{"compound": "near-interface V_Ga, fully strained (pseudomorphic) Al0.25Ga0.75N on GaN(0001)", "system": "d = 1.0 Å into Al0.25Ga0.75N from interface 2, (000-1) N-face of GaN abutting Al0.25Ga0.75N, NN: 4 N", "method": "HISS", "remark": "one site in one model; the same calculation in HSE06 missed its lab check", "E(0/-1) − EV, with EV of GaN [eV]": 1.59, "E(-1/-2) − EV, with EV of GaN [eV]": 2.19, "E(-2/-3) − EV, with EV of GaN [eV]": 2.61}
{"compound": "single Sn atom on free-standing monolayer 1H-WS2 with a V_WS6 vacancy complex (one W and its six S neighbours missing)", "system": "relaxed adsorption geometry", "method": "r2SCAN+rVV10", "QB(Sn) [e]": -0.16, "Hirshfeld-partitioned spin magnetization on Sn [μB]": 0.02, "net magnetic moment (spin) [μB]": 2, "shortest Sn-W distance [Å]": 3.00}
{"compound": "a-GaZnO (Ga:Zn = 1:1)", "system": "Zn atom (bonded to 4 O at 1.88 to 2.07 Å), no defects, quench #7", "method": "LAK on r2SCAN geometries", "remark": "such values missed their lab check; a learned potential made the glass; the sign means little, as η is near 1", "zinc-67 quadrupolar coupling C_Q [MHz]": 28.1}
{"compound": "fluorine-doped 2H-MoSe2 (P63/mmc) at a doping level of 6.7×10²⁰ atoms/cm³ (2.08% Se-site substitution)", "system": "bulk layered crystal, periodic neutral dopants, undoped r2SCAN+rVV10 lattice, site symmetry m, no SOC", "method": "r2SCAN on r2SCAN+rVV10 geometries", "remark": "not checked against measurements; another form is close in energy, and other methods may prefer it", "energy of the conduction-band valley at fractional position 0.25 along the K→H line relative to the conduction-band minimum, undoped host [eV]": 0.179, "shift on doping of the conduction valley located 0.25 of the way from K to H relative to the conduction band minimum [eV]": -0.007, "energy of the K valence-band valley below the valence-band maximum in the undoped host [eV]": 0.322, "change on doping in the depth of the valence valley at K below the valence band edge [eV]": 0.005}
{"compound": "near-interface V_Ga, fully strained (pseudomorphic) In0.5Ga0.5As on InP(001)", "system": "d = 5.2 Å from interface 1 into In0.5Ga0.5As, NN: 4 As", "method": "TASK", "remark": "one site in one model; the defect moves or rebonds away from this site; not converged with the cell's size; the same calculation in HSE06 missed its lab check", "E(+1/-3) − EV, with EV of In0.5Ga0.5As [eV]": 0.43}
{"compound": "the gas-phase ligand exchange Co(Me-amd)2 + BH3 → CoH(Me-amd) + BH2N(C(CH3)(NCH3))(CH3)", "system": "Me-amd: N,N'-dimethylacetamidinate", "method": "ωB97M-V//ωB97X-D3(BJ)", "remark": "not checked against measurements; a far lower saddle may exist", "quartet-path TS enthalpy at 298 K, elementary step 2 of 2, from separated reactants [kJ/mol]": -80.8}
{"compound": "a shorted capacitor of tetragonal (P42/nmc) Hf0.5Zr0.5O2 (100) between Pt(110) electrodes", "system": "8 cation planes thick, ordered alloy, clamped to the polar phase's lattice, pseudocubic indices, fourfold axis in the plane along the polar phase's long axis, fcc Pt strained to fit the film, abrupt single-domain model, planes counted from an interface, mean of both sides", "method": "r2SCAN+rVV10", "remark": "not checked against measurements; the electrode is strained by up to 5.7%; an electrode reconstructed", "DOS at the Fermi level in cation layer 1 [per eV per cation]": 0.0365, "DOS at the Fermi level in cation layer 2 [per eV per cation]": 0.00265, "DOS at the Fermi level in cation layer 3 [per eV per cation]": 0.000225, "DOS at the Fermi level in cation layer 4 [per eV per cation]": 2.25e-05}
{"compound": "a-InZnO (In:Zn = 1:3)", "system": "Zn atom (bonded to 3 O; 3.85 Å from the defect) at interstitial H (charge -1; as H on metal; nearest metals Zn at 1.6 Å, In at 1.9 Å, Zn at 2.4 Å, Zn at 3.1 Å and Zn at 3.4 Å)", "method": "LAK on r2SCAN geometries", "remark": "such values missed their lab check; a learned potential made the glass; usually not the lowest form at this charge", "zinc-67 quadrupolar coupling C_Q [MHz]": 45.1}
{"compound": "Si40C44H60 model of a-SiC:H at 42 at% H", "system": "reaction Si-C + H2S → Si-SH + H-C of one molecule with one Si-C bond, for cleavage of one typical Si–C bond of length 1.88 Å, Si center bound to 4 C, departing C bound to 2 H and 2 Si, angles at C of 107°, 108° and 111° to the bond", "method": "PBE0-D3(BJ) on r2SCAN+rVV10 geometries", "remark": "the glass is a bond-switching model", "calculated band gap at Γ of the host cell before the molecule is added [eV]": 4.32, "calculated Eg (supercell, Γ, pre-reaction complex) [eV]": 4.32, "calculated zone-center band gap of the transition-state supercell [eV]": 3.37, "calculated zone-centre energy gap of the cell at the product geometry [eV]": 4.37}
{"compound": "Si(100)-(2×1), with one H on each dimer atom", "system": "reaction Si-H* + Al(OiPr)3 → Si-Al(OiPr)2* + iPrOH (ligand exchange on a hydrogen-ended surface), 1.18 nm² cell", "method": "r2SCAN+rVV10", "remark": "its k-points omit Γ, so the gap may be too wide", "vacuum-referenced highest occupied level of the unreacted slab [eV]": -5.25, "E_LUMO of the slab vs. vacuum (before the step) [eV]": -3.56, "top of the slab's occupied states referenced to vacuum after the step once any gaseous product has left [eV]": -5.05, "slab LUMO energy relative to vacuum after the reaction step (any gaseous product removed) [eV]": -3.35}
{"compound": "OH-covered a-InGaZnO4 with 6.9 OH sites per nm²", "system": "reaction O-H* + GaCl3 → O-GaCl2* + HCl (first ligand exchange), simulation cell of area 1.16 nm²", "method": "r2SCAN+rVV10", "remark": "includes a rearrangement of the surface; one patch of a glass that a learned potential made", "ZPE correction to E_ads (before reaction) [eV]": 0.03}
{"compound": "a-Ta2O5 functionalized with OH at 4.7 groups/nm²", "system": "surface O atom (bonded to 2 Ta, and to Ti of the adsorbate; 2.9 Å below the adsorbate-free surface's top heavy atom) beside the adsorbed product of the step O-Ti(NMe2)3* + H2O → O-Ti(NMe2)2(OH)* + HNMe2 (earlier: Ti(NMe2)4 binds at O-H and loses NMe2 as HNMe2), coverage = 0.79/nm2", "method": "r2SCAN on r2SCAN+rVV10 geometries", "remark": "one small patch, and a learned potential made the glass; the surface is metastable, as it has a lower form; the product may have lower forms", "atoms-in-molecules (AIM) charge on O in the ground state [e]": -1.25, "Bader charge of O with the core hole (hole charge included) [e]": -0.78}